Calculations on an As substitutional on W (5-fold site) in triclinic La2W2O9 (space group P-1, triclinic) (sublattice concentration 1/4) with DSH yield a theoretical widest gap in the density of states around EF of 4.148 eV, a theoretical HOMO-LUMO gap of 4.148 eV, a cell spin magnetic moment of 1 Bohr magnetons and a largest local magnetic moment (spin contribution) of 0.694 Bohr magnetons. Calculations on neutral Ga on the C site (site 1 of 2) in trigonal Hf8Ga2C3N3 (space group P-3m1, trigonal) (cell size N_atoms = 48) with vdW-DF3-opt2 yield a DOS within ~0.4 eV of EF of 0.297 states/eV per atom. With HSE06, we obtain for orthorhombic Sc4Nb6Ge5As (space group Amm2, orthorhombic) (far configuration) (remark: doubtful: it includes the strain energy of another functional's geometry) an energy of the pair relative to the two isolated defects of -0.012 eV. With r²SCAN, we obtain for rhombohedral Pd2Sn4Sb (space group R-3m, rhombohedral) an a of 4.528 Å and a cell parameter along the c axis of 28.55 Å. With r²SCAN, we obtain for tetragonal MoRh6Sn (space group P4/mmm, tetragonal) an a of 3.869 Å and a cell parameter along the c axis of 7.778 Å. Calculations on a nanosheet of monoclinic NbSn2S4Se2 (space group C2/m, monoclinic) (3-layer slab) with r2SCAN+D3(BJ) yield a DOS within ~0.2 eV of EF of 0.219 states/eV per atom. With HSE06, we obtain for a Se substitutional on O (5-fold site) in monoclinic MgV2O6 (space group C2/m, monoclinic) (sublattice concentration 1/36) a theoretical widest gap in the density of states around EF of 2.710 eV and a theoretical HOMO-LUMO gap of 2.710 eV. Calculations on an As substitutional on Ge in orthorhombic La4GeTe3 (space group Cmmm, orthorhombic) (sublattice concentration 1/4) with rev-vdW-DF2 yield a substitutional energy of -1.23 eV.